Simulation summary

scheelite-type LiBiF4 was studied in r²SCAN+rVV10, where its magnetic moment equals 0.00 μB per atom.